First-principles data

DFT (r2SCAN) gives Zr2TiNbC2Si2 (No. 25) an average volume per atom of 15.4 Å3/atom.
PBE+U predicts that EuFe12Co (No. 226) has an average volume per atom of 13.7 Å3/atom.
PET-OMat-S (machine-learned potential) predicts that Pt4GeSi3 (Pm) (+2.4% uniaxial strain along [100]) has an average volume per atom of 15.8 Å3/atom.
rigid-ion Morse (force field) gives Ge3SiO8 (No. 3) (+4.5% uniaxial strain along [100]) an average volume per atom of 9.4 Å3/atom.